First-principles data

compound; system; theory; remark; result
unsupported (111) nanosheet comprising 2 cationic layers of m-ZrO2 (P21/c); in-plane lattice relaxed, with areas as cut, bare; r2SCAN+rVV10; "not checked against measurements; the film left that phase as it relaxed, and what it became depends on the search"; "surface excess energy per unit area relative to the parent crystal, averaged over both sides 1.044 J/m2; relative energy ΔE referenced to monoclinic P21/c bulk 804.7 meV per cation; abs. face-to-face vacuum-level offset 0.00 eV"
unsupported 4-cation-layer (100) slab cleaved from ferroelectric o-HfO2 (Pca21); polar axis c, in-plane lattice relaxed, with areas as cut, bare; one-shot HSE06 on r2SCAN+rVV10 orbitals and geometries; "not checked against measurements; the film left that phase as it relaxed, and what it became depends on the search"; "surface excess energy per unit area relative to the parent crystal, averaged over both sides 0.984 J/m2; relative energy ΔE referenced to monoclinic P21/c bulk 459.6 meV per cation"
a free-standing (101) film of 8 cation layers cut from polar orthorhombic (Pca21) Hf0.5Zr0.5O2; polar axis c, Hf and Zr in alternate planes, with 3 × (O replaced by NH) on each face per 37 Å² cell; one-shot HSE06 on r2SCAN+rVV10 orbitals and geometries; "not checked against measurements; includes the effect of the field from its faces' net charge; it may have no barrier to the lower form; only metastable"; "excess energy normalised to surface area, averaged over both sides, taking the crystal and free NH3 and H2O at 0 K as zero 3.228 J/m2; energy above the monoclinic bulk (space group P21/c), with NH3 and H2O referenced to the free molecules at 0 K 993.0 meV per cation; total-energy change per substitution of NH for O on the bare film, with uptake of NH3 and release of H2O (negative when energetically favoured) 1.091 eV"